Calculated properties

compound & symmetry & system & functional & remark & result \\
\hline
4H-SiC & P63mc & B on Si's site next to C on Si's site, 4H polytype, charge 0, C1 symmetry, atom: the defect's C, with 4 C as neighbours & r2SCAN meta-GGA & further local modes may be missing & largest eigenvalue of the on-site force-constant matrix (all other atoms held fixed) 26.3 eV/Å²; on-site IFC (intermediate axis, other atoms fixed) 20.9 eV/Å²; on-site force constant along the softest direction (all other atoms fixed) 17.4 eV/Å² \\
wurtzite aluminum nitride & P6$_{3}$mc & B-on-Al substitution next to a N interstitial (B$_\text{Al}$–N$_\text{i}$), charge +1, Cs symmetry, atom: the defect's N, with 1 N, 1 B and 1 Al as neighbours & r2SCAN meta-GGA & the ground state's spin is unsure & largest eigenvalue of the on-site force-constant matrix (all other atoms held fixed) 60.9 eV/Å²; on-site IFC (intermediate axis, other atoms fixed) 14.1 eV/Å²; on-site force constant along the softest direction (all other atoms fixed) 6.76 eV/Å² \\
wurtzite ZnO & P63mc & S on O's site next to a vacancy of Zn, charge 0, Cs symmetry, atom: the defect's S, with 1 O and 2 Zn as neighbours & r2SCAN meta-GGA & - & largest eigenvalue of the on-site force-constant matrix (all other atoms held fixed) 15.9 eV/Å²; on-site IFC (intermediate axis, other atoms fixed) 9.76 eV/Å²; on-site force constant along the softest direction (all other atoms fixed) 9.32 eV/Å² \\
2H-tungsten diselenide & - & O-on-Se substitution next to an O-on-Se substitution (O$_\text{Se}$–O$_\text{Se}$), 2H polytype, at the measured lattice, charge 0, D3h symmetry, atom: the other of the defect's two O, with 3 W and 1 O as neighbours & r2SCAN meta-GGA & - & largest eigenvalue of the on-site force-constant matrix (all other atoms held fixed) 20.0 eV/Å²; on-site IFC (intermediate axis, other atoms fixed) 12.5 eV/Å²; on-site force constant along the softest direction (all other atoms fixed) 12.5 eV/Å² \\
hexagonal gallium(III) nitride & - & O-on-N substitution next to a F interstitial (O$_\text{N}$–F$_\text{i}$), charge 0, Cs symmetry, atom: the defect's O, with 3 Ga and 1 F as neighbours & r2SCAN meta-GGA & - & largest eigenvalue of the on-site force-constant matrix (all other atoms held fixed) 26.1 eV/Å²; on-site IFC (intermediate axis, other atoms fixed) 11.0 eV/Å²; on-site force constant along the softest direction (all other atoms fixed) 5.45 eV/Å² \\
monoclinic ZrO2 & P21/c & Mg on Zr's site, charge -2, C1 symmetry, atom: the defect's Mg, with 7 O as neighbours & r2SCAN meta-GGA & - & largest eigenvalue of the on-site force-constant matrix (all other atoms held fixed) 8.71 eV/Å²; on-site IFC (intermediate axis, other atoms fixed) 7.01 eV/Å²; on-site force constant along the softest direction (all other atoms fixed) 5.92 eV/Å² \\
cubic indium sesquioxide & - & Ti-on-In substitution next to an O interstitial (Ti$_\text{In}$–O$_\text{i}$), charge +2, C1 symmetry, atom: the defect's O, with 1 O, 1 Ti and 1 In as neighbours & r2SCAN meta-GGA & further local modes may be missing & largest eigenvalue of the on-site force-constant matrix (all other atoms held fixed) 35.6 eV/Å²; on-site IFC (intermediate axis, other atoms fixed) 9.65 eV/Å²; on-site force constant along the softest direction (all other atoms fixed) 3.45 eV/Å² \\
HfO2 & Pca21 & Ti on Hf's site next to interstitial H, charge -2, C1 symmetry, atom: the defect's H, with 3 Hf and 5 O as neighbours & r2SCAN meta-GGA & - & largest eigenvalue of the on-site force-constant matrix (all other atoms held fixed) 9.11 eV/Å²; on-site IFC (intermediate axis, other atoms fixed) 7.12 eV/Å²; on-site force constant along the softest direction (all other atoms fixed) 4.23 eV/Å²; H − D isotopic difference in harmonic zero-point vibrational energy (ZPVE) 72 meV \\